Formula; System; Functional; Remark; Result
amorphous InGaZnO4 (cooled at 270 K/ps); "Zn atom (bonded to 4 O; 3.51 Å from the defect) at interstitial H (charge -1; as H on metal; nearest metals Zn at 1.7 Å, In at 1.9 Å, Ga at 2.9 Å, In at 3.1 Å and Ga at 3.5 Å)"; DFT (r2SCAN); "such values missed their lab check; a learned potential made the glass; usually not the lowest form at this charge; includes a lasting rearrangement of the glass"; "⁶⁷Zn quadrupole coupling C_Q (eQV_zz/h) 19.0 MHz; asymmetry η_Q of the quadrupole coupling tensor 0.40"
amorphous In-Ga-Zn-O (In:Ga:Zn = 1:1:4); Zn atom (bonded to 4 O at 1.90 to 2.10 Å) (the lower in coupling of 2 such), melt-quench model no. 2, without defects; HSE06 on r2SCAN geometries; "such values missed their lab check; a learned potential made the glass; the sign means little, as η is near 1"; ⁶⁷Zn quadrupole coupling C_Q (eQV_zz/h) -23.1 MHz